Simulation summary

SOGGA11-X predicts that Cd₂Hg₃ZnS₆ (Cm) has a calculated E_g^dir of 2.953 eV.